GaCa2SbO6 [P21/c] / r2SCAN / Ga quadrupolar coupling constant CQ (absolute value) 2.59 MHz / highest nuclear quadrupole resonance frequency of gallium 1.32 MHz / EFG tensor eigenvalue Vzz for Sb -1.24 ×10²¹ V/m² / η of the EFG at Sb 0.86 / Sb quadrupolar coupling constant CQ (absolute value) 16.2 MHz / highest nuclear quadrupole resonance frequency of antimony 4.39 MHz
barium nickel tantalum oxide Ba4NiTa10O30 [C2] / r²SCAN+U / VBM offset between the two spin channels 0.14 eV / E_CBM(opposite spin) − E_CBM 0.01 eV